Simulation summary

| Crystal | Symmetry | Case | Theory | Remark | log10 of the vacancy concentration per host atom required to trap 50% of the N at 100 °C | log10 of the vacancy concentration per host atom required to trap 50% of the N at 400 °C | log10 of the vacancy concentration per host atom required to trap 50% of the N at 800 °C |
|---|---|---|---|---|---|---|---|
| V₂AlC (vanadium aluminum carbide) | P6₃/mmc | V_Al–N complex | r²SCAN | not checked against measurements | -4.3 | -3.0 | -2.4 |
| W₂C (ditungsten carbide) | P3̄1m | V_W–N complex | r2SCAN+rVV10 on rescaled r2SCAN geometries | not checked against measurements; the lowest interstitial has a host atom off its site, which may take a high barrier to reach; in the undisturbed crystal it would dissolve less, bind to vacancies more strongly and perhaps move faster | -13.3 | -7.4 | -4.7 |
| MoP (molybdenum phosphide) | P6̄m2 | V_Mo–N complex | r2SCAN+rVV10 on rescaled r2SCAN geometries | not checked against measurements | -14.2 | -8.1 | -5.3 |